compound	space group	case	method	remark	result	experiment
L12 trinickel silicide	-	-	PW91	-	Fermi velocity averaged over the Fermi surface 1.624 10⁵ m/s; shear modulus (VRH average) 113.9 GPa; E<sub>Hill</sub> 294.1 GPa; elastic constant C<sub>11</sub> 340.0 GPa; elastic constant C<sub>12</sub> 181.5 GPa; elastic constant C<sub>44</sub> 145.3 GPa	Young's modulus = 139.3 GPa
CrB-type CaSi	Cmcm	at 2 GPa	DFT-PBEsol	doubtful	Fermi velocity averaged over the Fermi surface 3.414 10⁵ m/s	-